First-principles data

At the r2SCAN level, an O atom (bonded to 1 In and 3 Zn; 3.61 Å from the defect) at interstitial H (charge -1; as a hydroxyl; nearest metals Zn at 2.5 Å, Zn at 2.6 Å, Zn at 2.7 Å, In at 2.9 Å and Zn at 3.2 Å) in In-Zn-O in the amorphous phase (In:Zn at. ratio 1:1) (remark: such values missed their lab check; a learned potential made the glass; it may ionize in a larger cell; metals trap two of the electrons, and in HSE06 such forms are almost never as stable as charge +1) shows a ¹⁷O NMR quadrupolar coupling parameter C_Q of 3.36 MHz and an asymmetry parameter η of the electric field gradient tensor of 0.76.